Computed values

a single Pd adatom on bare wurtzite ZnO(10-10), unreacted with the surface by HSE06+D3(BJ)//r2SCAN+rVV10 (remark: the same calculation in r2SCAN+rVV10 missed its lab check) => E$_b$ = E$_{slab}$ + E$_{atom}$ − E$_{slab}$+atom 1.76 eV
Sb_1 on clean TiC(100), before reaction with the surface by PBEsol (remark: the same calculation in r2SCAN+rVV10 missed its lab check) => E$_b$ = E$_{slab}$ + E$_{atom}$ − E$_{slab}$+atom 3.04 eV
single Nb adatom on β-Si3N4(10-10) with 4.5 NH2 and 4.5 NH per nm², before reaction with the surface by r2SCAN+rVV10 (remark: this method missed its lab check; rests on an intact structure that is metastable against reacting with the surface) => E$_b$ = E$_{slab}$ + E$_{atom}$ − E$_{slab}$+atom 1.74 eV
a single Nb adatom on bare TaC(100), unreacted with the surface by RPBE (remark: the same calculation in r2SCAN+rVV10 missed its lab check) => E$_b$ = E$_{slab}$ + E$_{atom}$ − E$_{slab}$+atom 3.96 eV
isolated Sn atom on W(110) with a (2×1) O superstructure (1/2 ML, triply coordinated hollow sites), before reaction with the surface by r2SCAN+rVV10 (remark: this method missed its lab check) => E$_b$ = E$_{slab}$ + E$_{atom}$ − E$_{slab}$+atom 3.58 eV
single Re adatom on bare rutile TiO2(110), before reaction with the surface by rev-vdW-DF2 (remark: the same calculation in r2SCAN+rVV10 missed its lab check; rests on an intact structure that is metastable against reacting with the surface; depends on the slab's thickness) => E$_b$ = E$_{slab}$ + E$_{atom}$ − E$_{slab}$+atom 3.21 eV
Mg/Co(0001) (single adatom), before reaction with the surface by RPBE (remark: the same calculation in r2SCAN+rVV10 missed its lab check) => E$_b$ = E$_{slab}$ + E$_{atom}$ − E$_{slab}$+atom 1.57 eV
Mn/Ta(110) (single adatom), before reaction with the surface by PBEsol (remark: the same calculation in r2SCAN+rVV10 missed its lab check) => E$_b$ = E$_{slab}$ + E$_{atom}$ − E$_{slab}$+atom 3.81 eV